DFT results

According to DFT-HSE06, neutral V<sub>Hf</sub> (site 2 of 2) in Hf<sub>4</sub>GeC<sub>2</sub>S in #187 (32-atom cell) has a density of states N(E) averaged over approximately E<sub>F</sub> ± 0.4 eV of 0.228 states/eV per atom. According to BLYP, Al<sub>5</sub>Ni<sub>3</sub>Pt<sub>2</sub> in #123 (remark: doubtful: it includes the strain energy of another functional's geometry) has a formation energy per atom of -0.7 eV/atom. According to OFR2, a (001) film of Bi<sub>2</sub>GaIn<sub>6</sub> (about 8 Å thick (on the ordered crystal's own axes), with Hg for the outermost In) has a work function of 4.2 eV. According to DFT-r2SCAN, Te<sub>Sb</sub> (site 2 of 6) in ordered In<sub>0.375</sub>Ga<sub>0.625</sub>Sb in #25 (1 in 16) has a computed E<sub>gap</sub> (HOMO-LUMO) of 0.000 eV. According to DFT-HSE06, Bi substituting for Cu in Sr2CuO3 in Immm (1 in 5) has a substitution energy E<sub>sub</sub> of 1.0 eV. At the DFT-PBEsol level, RhZrMg(100) in #129 (9.7 Å film) shows a density of states N(E) averaged over approximately E<sub>F</sub> ± 0.2 eV of 0.646 states/eV per atom. At the optB88-vdW level, Ga<sub>Si</sub> in Ni<sub>3</sub>RuSi<sub>8</sub> in #69 (1 in 16) (remark: doubtful: it includes the strain energy of another functional's geometry) shows a substitution energy E<sub>sub</sub> of 0.2 eV. At the DFT-PBEsol level, Sn<sub>2</sub>RhZnSr(100) in #129 (6.9 Å film) shows a work function of 3.8 eV. According to DFT-r2SCAN, the (100) surface of IrSbAs in P21/c (11.6 Å film) has a γ<sub>surf</sub> of 1.2 J m-2. At the DFT-PBEsol level, ZrHfSe<sub>3</sub> in #148 shows a formation energy per atom of -1.3 eV/atom. According to HISS, SnInTi<sub>4</sub>C<sub>2</sub> in #187 has a density of states N(E) averaged over approximately E<sub>F</sub> ± 0.4 eV of 0.302 states/eV per atom. At the rVV10 level, Ga<sub>3</sub>In<sub>3</sub>STe<sub>5</sub> in #8 (remark: without LO-TO splitting) shows an ω<sub>max</sub>(Γ) of 299 cm⁻¹.